{"formula": "RePt", "sg": "R-3m", "xc": "r2SCAN", "total magnetic moment per atom [μB per atom]": 0.00}
{"formula": "Bi₅MoNa₅Rb₁₂Cl", "sg": "Amm2", "xc": "r2SCAN+rVV10", "remark": "the magnetic order is undecided", "total magnetic moment per atom [μB per atom]": 0.21}
{"formula": "BiLu₂Ba₃Li₃O₉", "sg": "C222₁", "xc": "r2SCAN", "total magnetic moment per atom [μB per atom]": 0.00}
{"formula": "Hg₂Zr₂Hf₂C₃", "sg": "P3̄m1", "xc": "PBEsol", "total magnetic moment per atom [μB per atom]": 0.00}
{"formula": "lanthanum orthoniobate", "sg": "P2₁/c", "xc": "r2SCAN+rVV10", "total magnetic moment per atom [μB per atom]": 0.00}
{"formula": "Zn₃Mg₉GeSe₁₃", "sg": "R3", "xc": "r2SCAN", "total magnetic moment per atom [μB per atom]": 0.00}
{"formula": "LiCa5V3O9", "sg": "P1", "xc": "HSE06", "total magnetic moment per atom [μB per atom]": 0.11}
{"formula": "Mg16SnSi7O32", "sg": "Cm", "xc": "r2SCAN0", "total magnetic moment per atom [μB per atom]": 0.00}